Computed values

TlCu$_{2}$O$_{10}$Se$_{2}$ (C2/m) / r²SCAN / net magnetic moment μ: 0.07 μB per atom
NpSrLi$_{2}$Br$_{8}$ (P-1) / r²SCAN+rVV10 / net magnetic moment μ: 0.25 μB per atom
TiFe$_{2}$O$_{4}$ (P2$_{1}$) / r²SCAN+U / net magnetic moment μ: 0.00 μB per atom [observed: TiFe2O4 (spinel, Fd-3m): saturation moment per atom = 0.0514 μB]
Zr2Ti2Zn (C2/c) / r²SCAN / net magnetic moment μ: 0.00 μB per atom
NpF$_{3}$ (P6$_{3}$/mmc) / r²SCAN / net magnetic moment μ: 1.00 μB per atom
NaCr5S8 (Cm) / r²SCAN / net magnetic moment μ: 0.21 μB per atom
Bi$_{2}$Sn$_{2}$Sc$_{5}$ (Cmce) / r²SCAN / net magnetic moment μ: 0.12 μB per atom
TcY$_{3}$O$_{7}$ (C222$_{1}$) / r²SCAN / net magnetic moment μ: 0.00 μB per atom
PdFe$_{3}$As$_{4}$ (Pm) / r²SCAN / net magnetic moment μ: 0.24 μB per atom
Th2Ni17-type Co$_{17}$Lu$_{2}$ / r²SCAN / net magnetic moment μ: 1.50 μB per atom [observed: saturation moment per atom = 1.44 μB]
Ba$_{6}$N$_{3}$Se (P2$_{1}$/m) / r²SCAN+rVV10 / net magnetic moment μ: 0.03 μB per atom
EuRbCs$_{2}$Cl$_{6}$ (R-3m) / r²SCAN+rVV10 / net magnetic moment μ: 0.60 μB per atom
AuCo$_{2}$Hf (P4/mmm) / r²SCAN / net magnetic moment μ: 0.23 μB per atom
PbAgK$_{2}$F$_{8}$ (P-1) / r²SCAN / net magnetic moment μ: 0.08 μB per atom
Mn$_{2}$BO$_{3}$F (Pnma) / r²SCAN+U / net magnetic moment μ: 0.00 μB per atom
Mg2FePtO6 (R3) / r²SCAN+U / net magnetic moment μ: 0.40 μB per atom
1T-CrSe$_{2}$ / r²SCAN+rVV10 / net magnetic moment μ: 0.77 μB per atom
RuCu$_{3}$Cl$_{2}$F$_{6}$ (C2/m) / r²SCAN / net magnetic moment μ: 0.25 μB per atom
Pu$_{2}$GdH$_{8}$ (Immm) / r²SCAN / net magnetic moment μ: 0.00 μB per atom
AcCeK$_{2}$Se$_{4}$ (P2/m) / r²SCAN+rVV10 / net magnetic moment μ: 0.00 μB per atom
RhCa$_{2}$SrBa (P4/mmm) / r²SCAN / net magnetic moment μ: 0.09 μB per atom
IrCoBaGe$_{2}$ (I-4m2) / r²SCAN / net magnetic moment μ: 0.00 μB per atom
CuMnSrAs$_{2}$ (I-4m2) / r²SCAN / net magnetic moment μ: 0.80 μB per atom
LaMnSb2 (P4/nmm) / r²SCAN+rVV10 / net magnetic moment μ: 0.00 μB per atom